Computed values

- amorphous gallium zinc oxide with an atomic Ga:Zn ratio of 1:5, Zn atom (neighbours O at 1.88, 1.90 and 2.01 Å; nearest metal Zn at 2.91 Å; 1.97 Å from the defect) at an O vacancy (charge +1; the missing O was bonded to 1 Ga and 2 Zn; nearest metals Ga at 1.8 Å, Zn at 1.9 Å, Zn at 2.0 Å, Zn at 3.2 Å and Ga at 3.2 Å): LAK on r2SCAN geometries (remark: not checked against measurements; a learned potential made the glass; the isotropic part lacks core polarization; this form is never the stable one in HSE06) contact hyperfine coupling to the Zn-67 nucleus 35.6 MHz, smallest-magnitude principal value of the ⁶⁷Zn hyperfine tensor 27.4 MHz, intermediate-magnitude principal value of the ⁶⁷Zn hyperfine tensor 32.0 MHz, zinc-67 principal hyperfine parameter A of largest magnitude 47.3 MHz
- melt-quenched amorphous InGaZnO₄ (quench rate 3 K/ps), Zn atom (neighbours O at 1.92, 1.97, 2.01 and 2.12 Å; nearest metal Ga at 2.80 Å; 1.83 Å from the defect) at an O vacancy (charge +1; the missing O was bonded to 1 In, 1 Ga and 1 Zn; nearest metals Ga at 1.6 Å, Zn at 1.8 Å, In at 2.0 Å, Zn at 3.4 Å and In at 3.4 Å): LAK on r2SCAN geometries (remark: not checked against measurements; a learned potential made the glass; the isotropic part lacks core polarization; this form is never the stable one in HSE06) contact hyperfine coupling to the Zn-67 nucleus 21.7 MHz, smallest-magnitude principal value of the ⁶⁷Zn hyperfine tensor 19.2 MHz, intermediate-magnitude principal value of the ⁶⁷Zn hyperfine tensor 20.6 MHz, zinc-67 principal hyperfine parameter A of largest magnitude 25.3 MHz
- amorphous gallium zinc oxide with an atomic Ga:Zn ratio of 1:1, Zn atom (neighbours O at 1.94, 1.94, 1.98 and 2.15 Å; H at 1.87 Å; nearest metal Ga at 2.98 Å; 1.87 Å from the defect) at interstitial H (charge 0; as H on metal; nearest metals Zn at 1.8 Å, Zn at 1.9 Å, Zn at 3.0 Å, Ga at 3.2 Å and Zn at 3.3 Å): HSE06 on r2SCAN geometries (remark: a learned potential made the glass; the structure isn't a minimum in HSE06; the isotropic part lacks core polarization; this form is never the stable one in HSE06) contact hyperfine coupling to the Zn-67 nucleus -51.2 MHz, smallest-magnitude principal value of the ⁶⁷Zn hyperfine tensor -38.2 MHz, intermediate-magnitude principal value of the ⁶⁷Zn hyperfine tensor -51.4 MHz, zinc-67 principal hyperfine parameter A of largest magnitude -64.0 MHz
- amorphous indium gallium zinc oxide with an atomic ratio of In:Ga:Zn = 1:2:1, Zn atom (neighbours O at 1.95, 1.95, 2.13 and 2.28 Å; nearest metal Zn at 2.93 Å; 2.0 Å from the defect) at an O vacancy (charge +1; the missing O was bonded to 1 In, 1 Ga and 1 Zn; nearest metals In at 1.9 Å, Zn at 2.0 Å, Ga at 2.7 Å, Zn at 3.4 Å and Ga at 3.5 Å): DFT (r2SCAN) (remark: not checked against measurements; a learned potential made the glass; it may ionize in a larger cell; the isotropic part lacks core polarization; this form is never the stable one in HSE06) contact hyperfine coupling to the Zn-67 nucleus 147 MHz, smallest-magnitude principal value of the ⁶⁷Zn hyperfine tensor 142 MHz, intermediate-magnitude principal value of the ⁶⁷Zn hyperfine tensor 142 MHz, zinc-67 principal hyperfine parameter A of largest magnitude 155 MHz
- amorphous indium gallium zinc oxide with an atomic ratio of In:Ga:Zn = 1:3:6, Zn atom (neighbours O at 1.96, 2.01, 2.15, 2.20 and 2.41 Å; H at 1.81 Å; nearest metal Zn at 2.82 Å; 1.81 Å from the defect) at interstitial H (charge 0; as H on metal; nearest metals Zn at 1.8 Å, Zn at 1.8 Å, Ga at 2.9 Å, Ga at 2.9 Å and Zn at 3.2 Å): HSE06 on r2SCAN geometries (remark: a learned potential made the glass; the structure isn't a minimum in HSE06; the isotropic part lacks core polarization; this form is never the stable one in HSE06) contact hyperfine coupling to the Zn-67 nucleus -16.5 MHz, smallest-magnitude principal value of the ⁶⁷Zn hyperfine tensor -1.0 MHz, intermediate-magnitude principal value of the ⁶⁷Zn hyperfine tensor -22.9 MHz, zinc-67 principal hyperfine parameter A of largest magnitude -25.7 MHz
- amorphous indium zinc oxide with an atomic In:Zn ratio of 1:3, Zn atom (neighbours O at 1.91, 1.94 and 1.96 Å; nearest metal Zn at 2.97 Å; 2.37 Å from the defect) at an O vacancy (charge +1; the missing O was bonded to 4 Zn; nearest metals Zn at 1.9 Å, Zn at 2.1 Å, Zn at 2.3 Å, Zn at 2.4 Å and Zn at 3.4 Å): HSE06 on r2SCAN geometries (remark: not checked against measurements; a learned potential made the glass; the structure isn't a minimum in HSE06; it may ionize in a larger cell; the isotropic part lacks core polarization; this form is never the stable one in HSE06) contact hyperfine coupling to the Zn-67 nucleus 23.7 MHz, smallest-magnitude principal value of the ⁶⁷Zn hyperfine tensor 21.0 MHz, intermediate-magnitude principal value of the ⁶⁷Zn hyperfine tensor 21.9 MHz, zinc-67 principal hyperfine parameter A of largest magnitude 28.3 MHz
- amorphous In-Ga-Zn oxide (In:Ga:Zn = 1:3:2), Zn atom (neighbours O at 1.89, 1.89 and 1.93 Å; H at 1.86 Å; nearest metal Zn at 2.86 Å; 1.86 Å from the defect) at interstitial H (charge 0; as H on metal; nearest metals Zn at 1.7 Å, Zn at 1.9 Å, Zn at 2.7 Å, In at 2.8 Å and Zn at 2.8 Å): HSE06 on r2SCAN geometries (remark: a learned potential made the glass; the isotropic part lacks core polarization; this form is never the stable one in HSE06) contact hyperfine coupling to the Zn-67 nucleus -40.8 MHz, smallest-magnitude principal value of the ⁶⁷Zn hyperfine tensor -30.3 MHz, intermediate-magnitude principal value of the ⁶⁷Zn hyperfine tensor -41.6 MHz, zinc-67 principal hyperfine parameter A of largest magnitude -50.5 MHz
- amorphous Ga-Zn oxide (Ga:Zn = 1:2), Zn atom (neighbours O at 1.95, 2.02, 2.03 and 2.06 Å; nearest metal Zn at 3.02 Å; 4.21 Å from the defect) at an O vacancy (charge +1; the missing O was bonded to 1 Ga and 2 Zn; nearest metals Ga at 1.8 Å, Zn at 2.1 Å, Zn at 2.3 Å, Zn at 3.2 Å and Ga at 3.4 Å): DFT (r2SCAN) (remark: not checked against measurements; a learned potential made the glass; it may ionize in a larger cell; the isotropic part lacks core polarization; this form is never the stable one in HSE06) contact hyperfine coupling to the Zn-67 nucleus 38.4 MHz, smallest-magnitude principal value of the ⁶⁷Zn hyperfine tensor 37.5 MHz, intermediate-magnitude principal value of the ⁶⁷Zn hyperfine tensor 37.9 MHz, zinc-67 principal hyperfine parameter A of largest magnitude 39.7 MHz